When monoclinic Sr$_{2}$Ti$_{3}$O$_{8}$ (strontium titanium oxide) in C2/m is calculated with derived from the RPA on the volume (on r2SCAN's orbitals), the RPA mass density is 4.292 g cm⁻³.
We ran GGA-PBEsol on hexagonal Zr$_{5}$Sn$_{3}$O (zirconium tin oxide) in P6$_{3}$/mcm and found that its G is 72 GPa and its tensile modulus is 183 GPa.
Measurements on Mg2SiO4 (Fd-3m) find a shear modulus of 119 GPa (γ, ringwoodite, spinel, single crystal, 298 K). Measurements on Mg2SiO4 (forsterite, Pnma) find a Young's modulus of 201.39 GPa. When cubic Mg$_{2}$SiO$_{4}$ in Fd$\bar{3}$m is calculated with r²SCAN, the G is 129 GPa and the tensile modulus is 316 GPa.
We ran r²SCAN on orthorhombic Mn$_{2}$Be$_{3}$B$_{2}$ (manganese beryllium boride) in Cmmm and found that its total magnetic moment per atom is 0.0 μB/atom.
We ran HSE on rhombohedral K$_{2}$Zr(BO$_{3}$)$_{2}$ in R$\bar{3}$m and found that its computed energy gap is 5.3 eV.
We ran r²SCAN on LiNdCu2P2 in P-3m1 and found that its incompressibility is 97 GPa.
When rhombohedral MgAl$_{10}$O$_{16}$ (magnesium aluminum oxide) in R3m is calculated with HSE, the computed energy gap is 6.6 eV.
We ran r2SCAN+U on monoclinic Bi$_{3}$FeO$_{7}$ (bismuth iron oxide) in P2$_{1}$ and found that its largest local moment is 3.90 μB, its saturation magnetization is 0.00 T and its energy of the lowest non-ferromagnetic order relative to the ferromagnetic state is -35 meV per magnetic atom.
When tetragonal Sc-Au-Sn compound Sc$_{2}$Au$_{2}$Sn in P4/mbm is calculated with r²SCAN, the formation energy from the elements is -0.8 eV/atom.
When cubic NiSbAs in P2$_{1}$3 is calculated with r²SCAN, the formation energy from the elements is -0.2 eV/atom.
When tetragonal Hf-Ta-Os compound Hf$_{4}$TaOs$_{5}$ in P4/mmm is calculated with the RPA on formation and cohesion (on r2SCAN's orbitals), the RPA cohesive energy is 8.31 eV/atom and the RPA formation energy is -0.622 eV/atom.
When Ca2ScRuO6 in P21/c is calculated with r²SCAN, the largest local moment is 1.57 μB, the saturation magnetization is 0.00 T and the energy of the lowest non-ferromagnetic order relative to the ferromagnetic state is -40 meV per magnetic atom.